{"formula": "gas-phase reaction InEt2(hmds) → InEt(hmds) + Et", "case": "hmds: bis(trimethylsilyl)amido", "xc": "PBE0-D3(BJ)", "In-C distance to the leaving ligand in the reactant [Å]": 2.164, "total Wiberg-Mayer bond order to the leaving ligand": 0.83, "relaxed force constant of the bond that breaks [N/m]": 182, "Bader charge on the leaving ligand in the reactant [e]": -0.35, "electronic dissociation energy to unrelaxed fragments [kJ/mol]": 279}
{"formula": "the gas-phase reaction InMe → In + Me", "xc": "PBE0-D3(BJ)", "In-C distance to the leaving ligand in the reactant [Å]": 2.235, "total Wiberg-Mayer bond order to the leaving ligand": 0.88, "relaxed force constant of the bond that breaks [N/m]": 143, "Bader charge on the leaving ligand in the reactant [e]": -0.51, "electronic dissociation energy to unrelaxed fragments [kJ/mol]": 271}
{"formula": "gas-phase reaction InMe(NH2)2 → In(NH2)2 + Me", "xc": "PBE0-D3(BJ)", "In-C distance to the leaving ligand in the reactant [Å]": 2.139, "total Wiberg-Mayer bond order to the leaving ligand": 0.87, "relaxed force constant of the bond that breaks [N/m]": 200, "Bader charge on the leaving ligand in the reactant [e]": -0.35, "electronic dissociation energy to unrelaxed fragments [kJ/mol]": 310}
{"formula": "gas-phase reaction InH2Ph → InH2 + Ph", "xc": "PBE0-D3(BJ)", "In-C distance to the leaving ligand in the reactant [Å]": 2.140, "total Wiberg-Mayer bond order to the leaving ligand": 0.86, "relaxed force constant of the bond that breaks [N/m]": 208, "Bader charge on the leaving ligand in the reactant [e]": -0.41, "electronic dissociation energy to unrelaxed fragments [kJ/mol]": 326}